Simulation summary

GaIn3ScN5 [R3m, no. 160] was studied in PET-MAD-S 1.6+D3(BJ) (machine-learned potential), where its mean atomic volume equals 14.4 Å³/atom. Within LDA, Ca2PBr [R-3m, no. 166] (remark: without LO-TO splitting) is found to have a highest optical phonon frequency at Γ of 274 1/cm. AlScN2 [R-3m, no. 166] (+6.75% shear strain between [1-100] and [11-20]) was studied in DD-r²SCANH, where its theoretical direct gap E_g,dir equals 3.718 eV. Within HSE06+D3, AlAsSiSe [P3m1, no. 156] (+1% uniaxial strain along [11-20]) (remark: without LO-TO splitting) is found to have a highest optical phonon frequency at Γ of 503 1/cm.